DFT results

NaLiMgTe2 (P3m1); DFT-PBEsol; elastic stiffness c13: 13.62 GPa; elastic stiffness c33: 35.13 GPa; elastic stiffness c44: 12.28 GPa; Voigt-Reuss-Hill Poisson ratio ν_VRH: 0.272; polycrystalline longitudinal sound velocity: 3.386 km s⁻¹; polycrystalline shear wave velocity: 1.894 km s⁻¹
MgMoN2 (#194), +4.5% biaxial strain parallel to (10-10); rev-vdW-DF2; strain energy: 62.06 meV per atom; direction-averaged in-plane stress σ_ip (positive for tension): 21.12 GPa
SnSSe (I41md), +0.5% uniaxial strain along [110]; PET-MAD-S 1.6 (machine-learned potential); strain energy: 0.064 meV per atom; stress along the uniaxial loading direction (positive for tension): 0.195 GPa
SrHOBr (#186); r2SCAN+D3(BJ); electron effective mass m*: 0.36 m_e
ZrNbAl4 (#191); SevenNet-0 (machine-learned potential) (remark: doubtful: the cell and its end members may not have kept one structure); ΔH_mix relative to NbAl2 (P6/mmm) and ZrAl2 (P6/mmm): -22.93 meV per atom
MoVC (I-42d); DFT-HSE06; calculated band gap: 0.00 eV [observed: MoVC (hexagonal): band gap = 0 eV (a metal, no gap)]
Sr6SnSiNF (#216); SevenNet-0+D3(BJ) (machine-learned potential); formation energy from the elements: -1.13 eV per atom
Y3Cu (#123); LDA (VWN); average DOS within approximately ±0.2 eV of the Fermi level: 1.389 states/eV per atom; average electron speed at the Fermi level: 2.376 10⁵ m/s